Sc6Pb2S (P-3m1)
functional: SCAN
remark: doubtful: it includes the strain energy of another functional's geometry
formation energy: -0.79 eV/atom

Rh3Cu (I4/mmm), (100) surface, 5.6 Å film
functional: HSE06 hybrid DFT
work function: 4.81 eV